Simulation summary

[ωB97M-V//r²SCAN+rVV10] amorphous HfO2 with 6.7 OH per nm², reaction [C6H5N]H* + Y(MeCp)3 → [C6H5N]Y(MeCp)2* + MeCpH (Y(MeCp)3 = tris(methylcyclopentadienyl)yttrium) at a full inhibitor layer of aniline (bound by aniline + OH* → C6H6N* + H2O; 4.2 per nm²), less one molecule per cell,, 1.19 nm² cell (remark: not checked against measurements; one patch of a glass that a learned potential made): reaction energy (from the separated reactants to the adsorbed products) = 0.12 eV
[transition-state theory on optB88-vdW//r²SCAN+rVV10] pristine (100) surface of TiN, reaction LaCp3 → La(C5H5)2* + C5H5* (LaCp3 = tris(cyclopentadienyl)lanthanum) at a full inhibitor layer of butanethiol (bound by BuSH → C4H9S* + ½ H2; 5.6 per nm²), 1.78 nm² cell, gas at 10 Pa (remark: not checked against measurements; a surface atom is drawn up, over an unknown barrier; from a constrained structure, not a true saddle; its electronic state is in doubt; the inhibitors move aside, over an unknown barrier; the reference layer relaxed to a lower form; the top may be a constrained point on the way into the layer; with estimated vibrations): log10 of the rate constant of the reaction from the adsorbed state in s⁻¹ (250 °C) = -71.6